Computed values

At the MACE-MPA-0 (machine-learned potential) level, AgSrLaTeO$_{6}$ (space group F$\bar{4}$3m) shows a V/N of 14.6 Å^3/atom.
At the DFT (PBEsol) level, Na$_{2}$BiNbO$_{6}$ (space group R3) shows a heat of formation of -1.86 eV atom⁻¹.